Calculations on the clean NiAl(110) surface after uptake of 13.0 N atoms/nm² (surface unit cell of 0.92 nm²) with r2SCAN+rVV10 (remark: a rebuilt layer, which a real surface needn't reach; from a provisional projection) yield a mean ICOHP of the intact back bonds to Ni before the modification (lifted surface Al bonded to 3 N of the added atoms) of -1.62 eV and a mean ICOHP of the intact back bonds to Ni after the modification (lifted surface Al bonded to 3 N of the added atoms) of -0.47 eV.
Calculations on the clean Ni(100) surface after uptake of 1.0 N atoms/nm² (surface unit cell of 0.96 nm²) with r2SCAN+rVV10 (remark: from a provisional projection; its electronic state is in doubt) yield a mean ICOHP of the intact back bonds to Ni before the modification (surface Ni bonded to 1 N of the added atoms) of -1.11 eV and a mean ICOHP of the intact back bonds to Ni after the modification (surface Ni bonded to 1 N of the added atoms) of -0.93 eV.